DFT results

antipolar Pbca HfO₂ (010) slab in vacuum (6 cation layers), indexed with a = 10.0 Å, b = 5.2 Å, c = 5.0 Å, clean slab biaxially strained by +3% by r²SCAN+rVV10 (remark: not checked against measurements; the k-mesh can miss a band edge) => ionization energy averaged over both surfaces 8.32 eV, electron affinity averaged over both surfaces 3.79 eV, calculated energy gap (counting any surface states) 4.52 eV
freestanding (110)-oriented tetragonal Hf₀.₅Zr₀.₅O₂ (P42/nmc) thin film with a thickness of 4 cation layers, indexed on a 3.6 × 3.6 × 5.2 Å cell, Hf and Zr in alternate planes, in-plane lattice relaxed, with areas as cut, bare, held to its symmetry by one-shot HSE06 on r²SCAN+rVV10 orbitals and geometries (remark: this method missed its lab check; keeps its phase only while its symmetry is held; the k-mesh can miss a band edge) => ionisation potential from the bulk valence band maximum averaged over the two faces 9.08 eV
freestanding (101)-oriented ZrO₂ thin film 8 cation layers thick, cut from the ferroelectric orthorhombic Pca2_1 phase, 37 Å² surface cell, each face with 1 O replaced at 2 Cl per O, polar along [001], faces identified by polarization as cut by r²SCAN+rVV10 (remark: not checked against measurements; the film left that phase as it relaxed, and what it became depends on the search; the k-mesh can miss a band edge) => surface ionization energy at the positive end of the polarization 8.34 eV, VBM depth below the vacuum level of the negative polar face 8.34 eV, electron affinity (EA) on the face with positive polarisation charge 4.39 eV, EA (negative polar face) 4.39 eV, calculated energy gap (counting any surface states) 3.95 eV